DFT results

formula  case  theory  remark  equilibrium surface coverage at 200 °C under 10 Pa of NH3 [per nm²]  equilibrium surface coverage at 300 °C under 10 Pa of NH3 [per nm²]  equilibrium surface coverage at 400 °C under 10 Pa of NH3 [per nm²]
adlayer of NH3 on Al/Cu-terminated θ-CuAl2(101)  1.41 nm² cell  harmonic free energies on RPBE//rev-vdW-DF2  not checked against measurements; rough, and ignores reactions  0.0  0.0  0.0